Simulation summary

* am-InGaZnO4, O atom (bonded to 2 In and 1 Ga at 1.85 to 2.25 Å), defect-free, melt-quenched sample 5: DFT (r2SCAN) (remark: such values missed their lab check; a learned potential made the glass) C_Q (e²qQ/h) of ¹⁷O -4.08 MHz, quadrupole asymmetry parameter η 0.55
* hydroxylated (101) face of α-cristobalite SiO2 with 4.9 OH nm⁻² present as single silanols, band of the O-H stretch of weakly hydrogen-bonded OH bonded to Si (the lower in wavenumber of 2 such; one mode per cell) at the reacting site before the step O-MoCl4* + H2O → O-MoCl3(OH)* + HCl (earlier: MoCl5 binds at O-H and loses Cl as HCl), 1.6 nm² surface cell: r2SCAN+rVV10 d_avg of the bonds involved in the stretching mode 0.969 angstrom, Cartesian interatomic force constant along the bond 45.5 eV/Å², HB length (H...Cl) 2.28 angstrom
* atomic P adsorbed on Mo(321): RPBE//rev-vdW-DF2 (remark: the same calculation in rev-vdW-DF2 missed its lab check) E_f (vs. PH3(g), H2(g)) -2.27 eV
* bare Ru(0001) surface, reaction [C5HF6O2]* + HfCp(NMe2)3 → NMe2* + [C5HF6O2]Hf(C5H5)(NMe2)2* (HfCp(NMe2)3 = (cyclopentadienyl)tris(dimethylamido)hafnium) at a full inhibitor layer of hexafluoroacetylacetone (enol) (bound by Hhfac → C5HO2F6* + ½ H2; 2.5 per nm²), 1.57 nm² supercell, gas pressure 10 Pa: transition-state theory on optB88-vdW//r2SCAN+rVV10 (remark: not checked against measurements; from a constrained structure, not a true saddle; with estimated vibrations) log10[k(250 °C)/s⁻¹] for the adsorbed precursor state reacting -28.2